DFT results

CH2CH2I adsorbed on Mo(110) precovered with 5.3 Br per nm², 1.12 nm² cell
functional: rev-vdW-DF2
remark: the layer rearranges into a higher form than its reference, and a lower one may exist; an adsorbed state may be short-lived
net atoms-in-molecules (AIM) charge of the adsorbate: -0.44 e
change in surface work function after adsorption: -0.38 eV
highest harmonic wavenumber of the adsorbate: 3039 cm^-1

atomic O adsorbed on Ru(10-15) precovered with 1.8 PhEt per nm², 1.69 nm² cell, PhEt: ethylbenzene
functional: rev-vdW-DF2
net atoms-in-molecules (AIM) charge of the adsorbate: -0.86 e
change in surface work function after adsorption: 0.10 eV
highest harmonic wavenumber of the adsorbate: 543 cm^-1

Ir(CH2CHCHCH)Cp adsorbed on Ir(100)
functional: rev-vdW-DF2
net atoms-in-molecules (AIM) charge of the adsorbate: 0.15 e
work-function difference between the surface with and without the adsorbate, one adsorbate per 1.86 nm²: -1.23 eV
highest harmonic wavenumber of the adsorbate: 3160 cm^-1